Simulation summary

| formula | symmetry | case | functional | remark | result | experiment |
|---|---|---|---|---|---|---|
| Ni₁₅Sn₄Sb | P4/mmm | Zn replacing Ni (site 5 of 6), 3.33% Zn doping | DFT (r2SCAN) | - | a-axis length 3.694 angstrom; length of lattice vector c 18.54 angstrom; average nearest-neighbor distance at the 12-coordinate dopant site 2.639 angstrom; volumetric strain based on volume per atom 0.857 % | - |
| orthorhombic SiS2 | Ibam | Ru substituting for Si, 1 in 16 | r²SCAN+rVV10 | - | a-axis length 5.522 angstrom; length of lattice vector b 9.533 angstrom; length of lattice vector c 5.574 angstrom; average nearest-neighbor distance at the 4-coordinate dopant site 2.235 angstrom; volumetric strain based on volume per atom 0.577 % | - |
| Fr₂AgBiI₆ | Fm-3m | - | DFT (r2SCAN) | - | a-axis length 12.17 angstrom | - |
| Ti₂Sn | P6₃/mmc | Sb replacing Sn, 12.5% Sb doping | DFT (r2SCAN) | - | a-axis length 4.732 angstrom; length of lattice vector c 5.610 angstrom; average nearest-neighbor distance at the 11-coordinate dopant site 2.924 angstrom; volumetric strain based on volume per atom -0.099 % | - |
| D019 Fe3Ga | P63/mmc | Mn substituting for Fe, 1 in 18 | DFT (r2SCAN) | doubtful: the cells may differ in a second way, such as a distortion that only some of them made, so their differences needn't come from the stated change | a-axis length 5.168 angstrom; length of lattice vector c 4.230 angstrom; average nearest-neighbor distance at the 12-coordinate dopant site 2.611 angstrom; volumetric strain based on volume per atom 1.104 % | - |
| RbGaH₂ | Pnma | In replacing Ga, 1 out of 16 | DFT (r2SCAN) | - | a-axis length 7.499 angstrom; length of lattice vector b 4.517 angstrom; length of lattice vector c 9.482 angstrom; average nearest-neighbor distance at the 2-coordinate dopant site 1.852 angstrom; volumetric strain based on volume per atom 1.139 % | - |
| Ag₁₂Zn₃Sn | P4/mmm | - | DFT (r2SCAN) | - | a-axis length 4.138 angstrom; length of lattice vector c 15.94 angstrom | - |
| SrPtH4 | Immm | - | hybrid DFT (HSE06) | - | a-axis length 4.239 angstrom; length of lattice vector b 4.962 angstrom; length of lattice vector c 7.086 angstrom; mass per unit volume 6.390 g/cm^3; mean nearest-neighbor separation 1.812 angstrom; minimum nearest-neighbour distance 1.638 angstrom | - |
| Nb₂MoSe₂Te₄ | P3m1 | Sb replacing Te (site 3 of 4), 1 out of 16 | r²SCAN+rVV10 | - | a-axis length 3.512 angstrom; length of lattice vector c 21.47 angstrom; average nearest-neighbor distance at the 3-coordinate dopant site 2.857 angstrom; volumetric strain based on volume per atom -0.838 % | - |
| Ga3AlP2Sb2 | C2 | - | DFT (r2SCAN) | - | a-axis length 12.88 angstrom; length of lattice vector b 5.809 angstrom; length of lattice vector c 5.807 angstrom | - |
| SrScAgTe₃ | P2₁/m | Mg replacing Ag, 1 out of 4 | DFT (r2SCAN) | - | a-axis length 8.771 angstrom; length of lattice vector b 4.338 angstrom; length of lattice vector c 9.876 angstrom; average nearest-neighbor distance at the 6-coordinate dopant site 2.845 angstrom; volumetric strain based on volume per atom 1.049 % | - |
| TaCo₂ | Fd-3m | Re replacing Ta, 1 out of 8 | DFT-PBEsol | - | a-axis length 6.624 angstrom; average nearest-neighbor distance at the 16-coordinate dopant site 2.751 angstrom; volumetric strain based on volume per atom -0.873 % | - |
| Mg3Cd4S6Se | Cm | Au substituting for Cd (site 1 of 4), 1 in 8 | DFT (r2SCAN) | - | a-axis length 13.65 angstrom; length of lattice vector b 4.103 angstrom; length of lattice vector c 12.24 angstrom; average nearest-neighbor distance at the 4-coordinate dopant site 2.596 angstrom; volumetric strain based on volume per atom -0.917 % | - |
| ordered Ag₃Ga₀.₅Al₀.₅ | P4/mmm | - | DFT (r2SCAN) | - | a-axis length 4.063 angstrom; length of lattice vector c 8.131 angstrom | - |
| YSc₂Al | P4/mmm | Hf replacing Y, 1 out of 8 | DFT (r2SCAN) | - | a-axis length 4.518 angstrom; length of lattice vector c 4.555 angstrom; average nearest-neighbor distance at the 12-coordinate dopant site 3.121 angstrom; volumetric strain based on volume per atom -1.483 % | - |
| Rb₂Cu₂STe | Amm2 | - | DFT (r2SCAN) | - | a-axis length 5.083 angstrom; length of lattice vector b 5.319 angstrom; length of lattice vector c 15.28 angstrom | - |
| B₃N₂As | I-4m2 | - | DFT (r2SCAN) | - | a-axis length 2.845 angstrom; length of lattice vector c 12.15 angstrom | - |
| In₄AlPSb₄ | I-4m2 | - | hybrid DFT (HSE06) | - | a-axis length 4.479 angstrom; length of lattice vector c 31.73 angstrom; mass per unit volume 5.240 g/cm^3; mean nearest-neighbor separation 2.715 angstrom; average distance from P to its 4 nearest neighbors 2.629 angstrom | - |
| Nb₂AlC MAX phase | - | Re replacing Al, 1 out of 8 | DFT (r2SCAN) | - | a-axis length 3.104 angstrom; length of lattice vector c 13.94 angstrom; average nearest-neighbor distance at the 12-coordinate dopant site 2.980 angstrom; volumetric strain based on volume per atom -0.129 % | - |
| HfRuNiZn | Pmmm | - | DFT (r2SCAN) | - | a-axis length 3.364 angstrom; length of lattice vector b 4.091 angstrom; length of lattice vector c 4.149 angstrom | - |
| chalcopyrite-type CuPN₂ | - | As replacing P, 1 out of 10 | DFT (r2SCAN) | - | a-axis length 4.475 angstrom; length of lattice vector c 7.757 angstrom; average nearest-neighbor distance at the 4-coordinate dopant site 1.789 angstrom; volumetric strain based on volume per atom 1.488 % | - |
| orthorhombic Ga2Se3 | Imm2 | Cd substituting for Ga, 1 in 18 | DFT (r2SCAN) | - | a-axis length 3.836 angstrom; length of lattice vector b 11.72 angstrom; length of lattice vector c 5.679 angstrom; average nearest-neighbor distance at the 4-coordinate dopant site 2.615 angstrom; volumetric strain based on volume per atom 0.892 % | - |
| AcMnOTe2 | C2/m | - | DFT (r2SCAN) | not the ground state | a-axis length 12.33 angstrom; length of lattice vector b 4.241 angstrom; length of lattice vector c 9.363 angstrom | - |
| TiVO₄ | C222₁ | - | DFT (r2SCAN) | - | a-axis length 5.285 angstrom; length of lattice vector b 9.579 angstrom; length of lattice vector c 5.289 angstrom; mass per unit volume 4.038 g/cm^3; mean nearest-neighbor separation 1.864 angstrom; minimum nearest-neighbour distance 1.861 angstrom | - |
| Hg₃Zn₃S₂Se₄ | P3m1 | - | hybrid DFT (HSE06) | - | a-axis length 4.129 angstrom; length of lattice vector c 20.41 angstrom | - |
| stannite Cu₂CdSiTe₄ | - | Ge replacing Te, 25% Ge doping | DFT (r2SCAN) | - | a-axis length 5.969 angstrom; length of lattice vector c 11.88 angstrom; average nearest-neighbor distance at the 4-coordinate dopant site 2.443 angstrom; volumetric strain based on volume per atom -5.688 % | - |
| epsilon-iron monosilicide | - | - | DFT (r2SCAN) | - | a-axis length 4.403 angstrom; mass per unit volume 6.531 g/cm^3; mean nearest-neighbor separation 2.254 angstrom; average distance from Si to its 13 nearest neighbors 2.532 angstrom | a = 4.489 Å (B20, 298 K), density = 6.1 g/cm³ (cubic, 298 K) |
| IrSn₂ | Fm-3m | Ge replacing Sn, 3.12% Ge doping | DFT (r2SCAN) | - | a-axis length 6.354 angstrom; average nearest-neighbor distance at the 4-coordinate dopant site 2.660 angstrom; volumetric strain based on volume per atom -0.668 % | - |
| Ba2SrRuO6 | R-3 | F substituting for O, 1 in 18 | DFT-PBEsol | not the ground state | a-axis length 6.011 angstrom; length of lattice vector c 14.59 angstrom; average distance from the dopant site to its nearest neighbor 2.185 angstrom; volumetric strain based on volume per atom 0.771 % | - |
| Hg10SSeTe8 | P1 | Bi substituting for Te (site 7 of 8), 1 in 16 | DFT (r2SCAN) | - | a-axis length 4.564 angstrom; length of lattice vector b 7.925 angstrom; length of lattice vector c 18.97 angstrom; average nearest-neighbor distance at the 4-coordinate dopant site 2.828 angstrom; volumetric strain based on volume per atom 0.221 % | - |
| Sc₃HfCu₂ | P4/mmm | - | DFT (r2SCAN) | - | a-axis length 3.217 angstrom; length of lattice vector c 11.03 angstrom; mass per unit volume 6.405 g/cm^3; mean nearest-neighbor separation 2.866 angstrom; minimum nearest-neighbour distance 2.791 angstrom | - |
| monocalcium aluminate | P2₁/m | Na replacing Ca, 1 out of 4 | DFT (r2SCAN) | - | a-axis length 5.550 angstrom; length of lattice vector b 3.734 angstrom; length of lattice vector c 7.117 angstrom; average nearest-neighbor distance at the 7-coordinate dopant site 2.479 angstrom; volumetric strain based on volume per atom 0.074 % | - |